glassy La2Si2O7, reaction Si-O + HCl → Si-Cl + H-O of one molecule with one Si-O bond, at one 1.61 Å bond picked for a low transition state, with the attacked Si bonded to 4 O, and the leaving O to 1 Si and 2 La at angles of 99° and 109° to the bond / r2SCAN+rVV10 (remark: a learned potential made the glass; other bonds change too; the molecule falls apart with no barrier; the attacked bond doesn't fully break; includes a lasting rearrangement of the glass) / zero-point vibrational energy correction to the reaction energy (isolated molecule and bare glass as reactants): 0.16 eV
clean (111) surface of aluminum, adsorbed product of the step OMe* → H2C=O* + H* (earlier: OMe is adsorbed alone), coverage 0.91 per nm² / r2SCAN on r2SCAN+rVV10 geometries (remark: the product may have lower forms) / work function Φ of the adsorbate/substrate system: 3.91 eV
parallel bilayer of H-WTe2 on HfS2 in AbC BcB stacking, sites lettered from the bottom, anions in capitals, strained to a common lattice / r2SCAN+rVV10 (remark: not checked against measurements; rough, as the gap is nearly or fully closed) / VBM at K relative to the vacuum level above: -4.936 eV / wavefunction weight on layer 1 from the bottom at the valence band edge E_v: 0.00 % / wavefunction weight on layer 2 from the bottom at the valence band edge E_v: 100 % / CBM at M vs. vacuum (top surface): -4.923 eV / wavefunction weight on layer 1 from the bottom at the conduction band edge E_c: 99 % / wavefunction weight on layer 2 from the bottom at the conduction band edge E_c: 1 %
cyclo[CH(SiH2)CHCHCHCH] adsorbed on Si/Ti-terminated Ti5Si3(0001) / rev-vdW-DF2 (remark: the program warned about an electronic state; some starts fell apart, so it may be short-lived) / closest Si(ads)–Ti(surf) contact: 2.50 Å / closest H(ads)–Ti(surf) contact: 1.98 Å / closest C(ads)–Ti(surf) contact: 2.67 Å / length of the longest Si-H bond within the adsorbed species: 1.60 Å / Si–C bond distance in the adsorbate: 1.96 Å / longest intra-adsorbate C-C bond length: 1.49 Å
amorphous In-Zn oxide (In:Zn = 1:5), O atom (neighbours Zn at 2.00 Å (which has 4 O), Zn at 2.00 Å (3 O), Zn at 2.14 Å (4 O), In at 2.22 Å (6 O); 3.25 Å from the defect) at an O vacancy (charge 0; the missing O was bonded to 4 Zn; nearest metals Zn at 1.6 Å, Zn at 1.8 Å, Zn at 1.8 Å, Zn at 2.2 Å and Zn at 2.7 Å) / LAK ΔSCF on r2SCAN geometries (remark: not checked against measurements; a learned potential made the glass; it may ionize in a larger cell) / O 1s core-level shift (CLS) from the mean O binding energy in the pristine film: -0.26 eV
bare β-Si3N4(0001), C atom (bonded to 3 H and C; C-C 1.53 Å) of intact adsorbed Ru(EtCp)2, coverage 0.67 per nm² / r2SCAN ΔSCF on r2SCAN+rVV10 geometries (remark: its lab check passed, but had no case like this; the surface is metastable, as it has a lower form; partly dissociated, with a bond stretched by over 18%) / E_B(C 1s) (adsorbate-free surface E_vac = 0, calibrated to one experimental line): 290.49 eV
initially bare CoSi2(111), ending in a Si-Co-Si trilayer, after adsorbing 3.6 I per nm², reaction HI(g) → I(surface) + 1/2 H2(g), 1.10 nm² cell / rev-vdW-DF2//r2SCAN+rVV10 (remark: not checked against measurements) / integral reaction energy at this coverage, averaged from zero coverage: -1.43 eV
amorphous In-Ga-Zn oxide (In:Ga:Zn = 3:1:1), In atom (with a share of the trapped electrons; neighbours O at 2.01, 2.15, 2.17 and 2.36 Å; nearest metal Ga at 2.63 Å; 1.63 Å from the defect) at an O vacancy with one H 4.0 Å away (charge -1; as H on metal; the missing O was bonded to 2 In and 2 Zn; the metals nearest to the vacant site are Ga at 1.6 Å, In at 1.6 Å, Zn at 2.1 Å, Ga at 3.2 Å and Zn at 3.4 Å) / r2SCAN meta-GGA (remark: not checked against measurements; a learned potential made the glass; it may ionize in a larger cell; metals trap two of the electrons, and in HSE06 such forms are almost never as stable as charge +1; without the cell's charged background, about 0.2 eV higher per unit of positive charge; with the core hole its sign may differ) / initial-state In 1s core-level shift (CLS) from the mean In binding energy in the defect-free film: -0.33 eV / initial-state In 1s core-level binding energy shift relative to the same atom in the defect-free structure: -0.30 eV
bare GaN (10-10) substrate, Cl atom (bonded to Ta, and to Ga of the surface; one of 4 alike) of intact adsorbed TaCl5, coverage 1.01 per nm² / HSE06 ΔSCF on r2SCAN+rVV10 geometries (remark: its lab check passed, but had no case like this; partly dissociated, with a bond stretched by over 18%) / E_B(Cl 2p3/2) (adsorbate-free surface E_vac = 0, calibrated to one experimental line): 204.04 eV
intermediate in the aqueous oxidation of the Si-C bond of Si(OSiH3)2(OH)-CH3 (a cluster model of a low-k organosilicate) by H2O2, 3 further explicit waters, etchant at 1 mol/L, multistep oxidation; at this point: adduct / ωB97M-V/SMD//B3LYP-D4 / Si-C Wiberg bond order (bond to the leaving group): 0.76 / IAO net charge q(Si) of the central atom: 1.77 e / IAO atomic charge on the departing C atom: -0.91 e
O_i near the a-Al2O3/a-InGa3Zn2O8 interface, 3.6 Å into the amorphous Al2O3 from interface 1, bonded to 1 Al + 1 O at charge +1, bonded to 4 Al at charge -2, Fermi level at the VBM of amorphous InGa3Zn2O8, against O2 molecules / HISS (remark: one site in one model; not checked against measurements) / ΔE_f, charge state +1: -0.47 eV / ΔE_f, charge state 0: 1.05 eV / ΔE_f, charge state -1: 3.91 eV / ΔE_f, charge state -2: 6.52 eV
zinc-blende indium phosphide (#216), Ga substituting for P, charge -1, spin 1/2, about C1 symmetry, nucleus: P with 4 In at 2.56 to 2.57 Å, 4.24 Å from the atom with the most spin / DD-PBE0 on HSE06 geometries / local spin population from Voronoi analysis: 0.057 electrons
SiO2 (silica) (#92), α-cristobalite structure, in tension along [110], other stresses relaxed / r2SCAN meta-GGA (remark: the structure may change to another form before the highest stress; past the first instability in r2SCAN) / strain energy at 52.5% tensile strain: 1246.6 meV/atom / strain energy at 53.8% tensile strain: 1312.4 meV/atom
Ga-Zn-O in the amorphous phase (Ga:Zn at. ratio 1:1), O atom (bonded to 3 Ga; 2.64 Å from the defect) at interstitial H (charge -1; as H on metal; nearest metals Ga at 1.5 Å, Zn at 2.1 Å, Ga at 2.7 Å, Zn at 2.9 Å and Ga at 3.1 Å) / HSE06 on r2SCAN geometries (remark: such values missed their lab check; a learned potential made the glass; usually not the lowest form at this charge; includes a lasting rearrangement of the glass) / ¹⁷O quadrupolar coupling constant C_Q: 5.26 MHz
Cl-terminated Si(100)-(2×1) (one Cl per dimer atom), one impact of a neutral 25 eV Ne atom, incident along the normal, aimed at a point 0.1 Å from the highest Si atom, on a line that passes 0.75 Å from Cl 1.9 Å above the top and 0.10 Å from Si at the top, slab at 0 K, depths below the host's highest atom, negative above it / r2SCAN molecular dynamics (remark: one trajectory, not a mean) / instantaneous slab kinetic energy (t = 27.2 fs): 12.59 eV / instantaneous slab kinetic energy (t = 36.2 fs): 14.54 eV / instantaneous slab kinetic energy (t = 65 fs): 13.27 eV / instantaneous slab kinetic energy (t = 94.9 fs): 11.04 eV / instantaneous slab kinetic energy (t = 118.9 fs): 7.93 eV / instantaneous slab kinetic energy (t = 160.9 fs): 7.60 eV
aqueous-phase Si–Cl bond breaking induced by the OH⁻ ion in Si(SiH3)3–Cl (model cluster for halogen-etched silicon), 4 further explicit waters, etchant at 1 mol/L, associative path / ωB97M-V/C-PCM//B3LYP-D4 (remark: this method missed its lab check; in ωB97M-V/SMD it lies below a neighboring minimum, so is no barrier from that side) / ΔG_TS2 (Si-Cl breaking + 2 H transfers, T = 25 °C, relative to the free reactants): -1.0 kJ/mol
amorphous In-Ga-Zn oxide (In:Ga:Zn = 2:1:3), Zn atom (bonded to 4 O at 1.95 to 2.02 Å), defect-free, quenched sample 4 / LAK on r2SCAN geometries (remark: such values missed their lab check; a learned potential made the glass) / ⁶⁷Zn quadrupolar coupling constant C_Q: 13.7 MHz
GaAl7N8 (#8), Au substituting for Ga, an ordered alloy / r2SCAN with HSE06 band edges (remark: spin-orbit coupling matters here, and is left out; less sure for a partly filled d or f shell; the host's gap may be too narrow) / (+/0) charge transition level above the VBM: 1.39 eV / (+/0) charge transition level below the CBM: 3.84 eV / (0/-) charge transition level above the VBM: 2.24 eV / (0/-) charge transition level below the CBM: 2.99 eV / (-/2-) charge transition level above the VBM: 2.83 eV / (-/2-) charge transition level below the CBM: 2.40 eV
bixbyite indium(III) oxide (#206), Mg substituting for In next to Sn substituting for In, charge +1, spin 1/2, on the In site with 6 O at a mean 2.18 Å and the In site with 6 O at a mean 2.19 Å, about C1 symmetry, nucleus: Mg with 6 O at 2.09 to 2.24 Å, part of the defect, 2.09 Å from the atom with the most spin / r2SCAN on HSE06 geometries / e²qQ/h for ²⁵Mg: 5.30 MHz / local spin population from Voronoi analysis: -0.007 electrons
BAs (boron arsenide) (#216), in tension along [210], other stresses relaxed / DFT (PBEsol) (remark: the same calculation in r2SCAN missed its lab check) / tensile σ_ideal (first true-stress peak): 34.7 GPa
monoclinic hafnia (#14), S substituting for O next to a H interstitial defect, on the O site with 3 Hf neighbours at a mean 2.08 Å, net spin 1 μB at charge +2 and 0 μB at charge +1 / DD-r2SCAN (remark: it has rearranged away from the named sites; one charge is never the lowest (negative U); the host also self-traps holes; such values missed their lab check) / luminescence band width at 0 K for capture of a hole by the defect with charge +1: 0.48 eV
reaction Ni(iPr-dad)* → Ni* + iPr-dad* on Ni/Si-terminated NiSi(010) (axes b < a < c), iPr-dad: 1,4-diisopropyl-1,4-diazabutadiene / optB88-vdW//rev-vdW-DF2 (remark: the same calculation in rev-vdW-DF2 missed its lab check; the surface itself rearranges) / forward activation barrier from the adsorbed reactant: 0.37 eV
cassiterite (tin dioxide), N substituting for O next to N substituting for O, charge +2, spin 1, about C1 symmetry, nucleus: O with 3 Sn at 2.06 Å, 3.61 Å from the atom with the most spin / HSE06 hybrid DFT / p-projected spin magnetization within the atom's PAW sphere: 0.025 electrons
substitutional F at the O site in a-InGaZnO with In:Ga:Zn = 1:4:1, at an O site originally bonded to Ga at 1.91 Å, Zn at 1.92 Å, In at 2.44 Å / HISS (remark: a learned potential made the glass; not checked against measurements; one site in one model) / Fermi level, counted upwards from the conduction band minimum, at which the ion takes two electrons and parts into a neutral O vacancy and a distant ion (charge +1): 0.20 eV
N on O's site near the interface of Al2O3 on Al0.25Ga0.75N(0001), 4.7 Å into the amorphous Al2O3 from interface 1, the Ga face, (0001), of Al0.25Ga0.75N against Al2O3, at a site bonded to 3 Al / TASK (remark: one site in one model; one charge is only metastable; the glass itself may hold the carrier; includes a wider rearrangement of the stack; the same calculation in HSE06 missed its lab check) / (+3/+2) charge transition level above the VBM of Al0.25Ga0.75N: -0.91 eV / (+1/0) charge transition level above the VBM of Al0.25Ga0.75N: -0.26 eV
solid Ni(C11H17O2)2 (C11H17O2 has SMILES C=CCCCCC(C(C)=O)=C(C)[O-]), molecular crystal, space group P2/c, 2 formula units per primitive cell / rev-vdW-DF2 / ρ_calc: 1.310 g/cm³ / unique-axis cell parameter: 4.796 Å
As dangling bond backed by one As atom, one Ga atom and one In atom near the Al2O3 interface with the As-terminated (001) face of In0.5Ga0.5As, 1.4 Å into the In0.5Ga0.5As from interface 2, the lower As-terminated (001) face of In0.5Ga0.5As against Al2O3, total charge 0, reaction: As-H + H′2 → As-H′ + HH′ / r2SCAN+rVV10 (remark: one path at one site in one model; an end point may not be fully relaxed; not checked against measurements) / energy of the final configuration relative to an isolated uncharged passivated centre and one H2 molecule in vacuum: 0.04 eV
Ge–Ge bond cleavage in GeH(GeH3)(OH)-GeH3 (Ge cluster model) by H2O, assisted by H3PO4, in aqueous solution, 3 further explicit waters, etchant at 1 mol/L, direct path with no adduct / LC-ωPBE-D3(BJ)/SMD//B3LYP-D4 (remark: this method missed its lab check; the change with temperature is unreliable; ωB97M-V's barriers for Ge and SiGe are far above those from measured etch rates) / log10 of the reaction rate per bond in 1/s from the Eyring equation at 80 °C with 1 M etchant: -12.5 / log10 of the reaction rate per bond in 1/s from the Eyring equation at 160 °C with 1 M etchant: -9.7
Ta substituting for one Si atom at a depth of 5.4 Å in Sc-terminated ScSi(010), axes c < a < b / BEEF-vdW on rescaled rev-vdW-DF2 geometries (remark: the same calculation in rev-vdW-DF2 missed its lab check on pure metals; run without spin, though it may be magnetic) / E_f(Ta_Si) with respect to solid Ta and Si: 3.87 eV
amorphous 3:2:1 indium-gallium-zinc oxide, Ga atom (with a share of the trapped electrons; neighbours O at 1.86, 1.93 and 2.14 Å; nearest metal Zn at 2.33 Å; 1.82 Å from the defect) at an O vacancy holding one H (charge -1; as H on metal; the missing O was bonded to 1 In, 1 Ga and 2 Zn; nearest metals Ga at 1.8 Å, Zn at 1.8 Å, In at 2.4 Å, Zn at 2.4 Å and Ga at 2.6 Å) / LAK on r2SCAN geometries (remark: such values missed their lab check; a learned potential made the glass; it may ionize in a larger cell; metals trap two of the electrons, and in HSE06 such forms are almost never as stable as charge +1; the sign means little, as η is near 1) / nuclear quadrupole coupling constant C_Q of ⁷¹Ga: 36.1 MHz / η (EFG): 0.90
a shorted capacitor of polar (Pca21) HfO2 (111) between Ru(0001) electrodes, 6 cation planes thick, hcp Ru strained to fit the film, abrupt single-domain model, polarization counted from cubic fluorite, with 1/2 O removed for each outermost cation at its top interface, polarized toward the top interface / r2SCAN+rVV10 (remark: not checked against measurements) / out-of-plane zero-field polarization of the structure at the film center, relative to cubic fluorite: 29.8 μC cm⁻² / electric displacement at the centre of the film: 29.3 μC cm⁻² / out-of-plane strain at the film center relative to bulk with the same in-plane lattice parameters: 0.1 % / mean bulk cation–anion polar displacement along the out-of-plane direction: 0.17 Å
cubic boron nitride, Mg substituting for B next to a B vacancy, charge -1, spin 1/2, about C1 symmetry, nucleus: B with 4 N at 1.51 to 1.58 Å, 1.51 Å from the atom with the most spin / DD-PBE0 on HSE06 geometries (remark: the ground state is unsure) / isotropic ¹¹B hyperfine coupling constant: -17.7 MHz / ¹¹B anisotropic hyperfine constant b (A∥ = a + 2b): 2.61 MHz / ¹¹B quadrupolar coupling constant C_Q: -0.50 MHz / local spin population from Voronoi analysis: -0.006 electrons